Simulation summary

r2SCAN0 run on Sr₁₆HgZr₇O₃₂ (P-1) finished: E_f = -3.2 eV per atom
r2SCAN+rVV10 run on Sr₃BiI₃ (Pm-3m) finished: E_f = -1.7 eV per atom
r²SCAN run on tetragonal LaVO4 (I41/amd) finished: E_f = -3.3 eV per atom
r²SCAN run on LuNb₃O₆ (Cm) finished: E_f = -2.8 eV per atom
r²SCAN run on NiRh₃Al₅O (P-4m2) finished: E_f = -1.3 eV per atom
r²SCAN run on PdBe (Pnma) finished: E_f = -0.6 eV per atom
r2SCANh run on Cs₁₁La₁₃N₂Se₃S₂₀ (Pm) finished: E_f = -2.1 eV per atom
HSEsol run on pyrite-type MgTe₂ (Pa-3) finished: E_f = -0.7 eV per atom
r²SCAN run on KSc₂₁Zr₄As₂₀Te₁₀ (C2/m) finished: E_f = -1.5 eV per atom
r2SCAN+rVV10 run on Li3GaAl2As2Te2Br2 (P-4m2) finished: E_f = -1.0 eV per atom
r2SCAN+rVV10 run on Ni8In4TaTe8 (P63/mmc) finished: E_f = -0.3 eV per atom
HSE06 run on NaGeS₂ (P-1) finished: E_f = -0.8 eV per atom